otherwise H-terminated Si(110), band of the symmetric Si-H stretch of SiH3 bonded to Ge (2 modes per cell) at the reacting site after the step Si2H6(g) → SiH3* + SiH3* (at two bonded surface atoms (bare Ge and bare Ge)), computational cell 1.3 nm² in area | r2SCAN+rVV10 (remark: the product may have lower forms) | intensity-weighted ⟨ν̃_harm⟩ 2193 1/cm | Morse estimate of the anharmonic vibrational wave number 2115 1/cm | vibrational wavenumber in the harmonic approximation with hydrogen exchanged for deuterium 1563 1/cm